| crystal | symmetry | theory | result |
|---|---|---|---|
| RbPtPaTe$_3$ | Cmcm, orthorhombic | r2SCAN+rVV10 | average Bader volume per Rb atom 27.7 Å^3; average Bader volume per Pt atom 25.3 Å^3; average Bader volume per Pa atom 21.3 Å^3; average Bader volume per Te atom 38.7 Å^3 |
| K2SrInAs2 | Pmc21 | r2SCAN+rVV10 | average Bader volume per K atom 23.1 Å^3; average Bader volume per Sr atom 21.0 Å^3; average Bader volume per In atom 29.6 Å^3; average Bader volume per As atom 42.2 Å^3 |
| Sc$_3$Cu$_9$Ga$_2$ | Immm, orthorhombic | r2SCAN | average Bader volume per Sc atom 11.4 Å^3; average Bader volume per Cu atom 15.4 Å^3; average Bader volume per Ga atom 15.6 Å^3 |
| PdAlTe$_2$ | R3m, rhombohedral | r2SCAN+rVV10 | average Bader volume per Pd atom 21.9 Å^3; average Bader volume per Al atom 7.6 Å^3; average Bader volume per Te atom 36.1 Å^3 |
| YMg$_2$Pt$_4$Al | R$\bar{3}$m, rhombohedral | r2SCAN | average Bader volume per Y atom 14.1 Å^3; average Bader volume per Mg atom 5.3 Å^3; average Bader volume per Pt atom 26.5 Å^3; average Bader volume per Al atom 5.3 Å^3 |
| Ti3SnO | Cmcm | r2SCAN | average Bader volume per Ti atom 12.1 Å^3; average Bader volume per Sn atom 27.5 Å^3; average Bader volume per O atom 10.2 Å^3 |
| C$_{17}$H$_{16}$Cl$_2$FePdS$_2$ | P$\bar{1}$, triclinic | r2SCAN+rVV10 | average Bader volume per Fe atom 10.0 Å^3; average Bader volume per Pd atom 19.5 Å^3; average Bader volume per C atom 10.8 Å^3; average Bader volume per H atom 6.1 Å^3; average Bader volume per S atom 20.0 Å^3; average Bader volume per Cl atom 31.2 Å^3 |
| Tl$_2$MgBrCl$_3$ | Immm, orthorhombic | r2SCAN+rVV10 | average Bader volume per Tl atom 32.8 Å^3; average Bader volume per Mg atom 5.4 Å^3; average Bader volume per Br atom 31.2 Å^3; average Bader volume per Cl atom 32.1 Å^3 |